Formula & Symmetry & Functional & a-axis length [Å] & c lattice constant [Å] & Density [g/cc] & Mean nearest-neighbor separation [Å] & Minimum first-shell coordination distance d$_{min}$ of Si [Å] & Longest Si bond length in the first coordination shell [Å] \\
\hline
SiGe & P3m1 & DFT (PBEsol) & 3.914 & 19.39 & 3.901 & 2.393 & 2.368 & 2.417 \\